DFT results

With r2SCAN-D4//ωB97X-D3(BJ), we obtain for gas-phase GeCl₃(OH) fragmentation yielding GeCl₃ and OH (remark: not checked against measurements) a dissociation energy at 0 K of 3.95 eV. Calculations on the gas-phase dissociation MoMeF5 → MoF5 + CH3 with B2GP-PLYP-D3(BJ)//ωB97X-D3(BJ) (remark: not checked against measurements) yield a dissociation energy at 0 K of 1.06 eV. With PBE0-D3(BJ)//ωB97X-D3(BJ), we obtain for gas-phase SnCl₃(NSi₂H₆) fragmentation yielding SnCl₃ and NSi₂H₆ (remark: not checked against measurements) a dissociation energy at 0 K of 3.16 eV. Calculations on the gas-phase dissociation NiOCl → NiCl + O with ωB97M-V//ωB97X-D3(BJ) (remark: not checked against measurements; unsure, as CCSD(T) disagrees; an electronic state is unsure) yield a dissociation energy at 0 K of 3.23 eV. Calculations on the gas-phase dissociation IrMeF → IrMe + F with ωB97M-V//ωB97X-D3(BJ) (remark: not checked against measurements; a ground state's spin is unsure) yield a dissociation energy at 0 K of 4.08 eV. With ωB97M-V//ωB97X-D3(BJ), we obtain for the gas-phase dissociation AlMe(nPr) → AlMe + nPr (remark: not checked against measurements) a dissociation energy at 0 K of 1.53 eV. With B2GP-PLYP-D3(BJ)//ωB97X-D3(BJ), we obtain for the gas-phase dissociation Zr(SH)3 → Zr(SH)2 + SH (remark: not checked against measurements; a ground state's spin is unsure) a dissociation energy at 0 K of 4.05 eV. With ωB97M-V//ωB97X-D3(BJ), we obtain for the gas-phase dissociation BMe2(OH2) → BMe2 + H2O (remark: not checked against measurements) a dissociation energy at 0 K of 0.19 eV. With B2GP-PLYP-D3(BJ)//ωB97X-D3(BJ), we obtain for the gas-phase dissociation TiCp(OH)3 → TiCp(OH)2 + OH (remark: not checked against measurements) a dissociation energy at 0 K of 4.11 eV. With CCSD(T)//ωB97X-D3(BJ), we obtain for the gas-phase dissociation SiH(NHtBu) → SiH + NHtBu (remark: not checked against measurements) a dissociation energy at 0 K of 4.35 eV. Calculations on gas-phase InH₂(AsH₃) fragmentation yielding InH₂ and AsH₃ with r2SCAN-D4//ωB97X-D3(BJ) (remark: not checked against measurements) yield a dissociation energy at 0 K of 0.29 eV. Calculations on the gas-phase dissociation tBu-amd → (CH3)2CNC(CH3)NC(CH3)3 + CH3 (parent molecule: the neutral radical of the N,N'-di-tert-butylacetamidinato ligand) with r2SCAN-D4//ωB97X-D3(BJ) (remark: not checked against measurements) yield a dissociation energy at 0 K of 0.67 eV. With B2GP-PLYP-D3(BJ)//ωB97X-D3(BJ), we obtain for the gas-phase dissociation GeMe2I → GeMe2 + I (remark: not checked against measurements; a structure keeps a stray imaginary mode) a dissociation energy at 0 K of 1.98 eV. Calculations on the gas-phase dissociation GeH2(iBu) → GeH2 + iBu with r2SCAN-D4//ωB97X-D3(BJ) (remark: not checked against measurements) yield a dissociation energy at 0 K of 2.08 eV. Calculations on the gas-phase dissociation MoCl2(OMe) → MoCl2 + OCH3 with r2SCAN-D4//ωB97X-D3(BJ) (remark: not checked against measurements) yield a dissociation energy at 0 K of 3.78 eV. With r2SCAN-D4//ωB97X-D3(BJ), we obtain for gas-phase WCl₄(OH) fragmentation yielding WCl₄ and OH (remark: not checked against measurements) a dissociation energy at 0 K of 3.60 eV.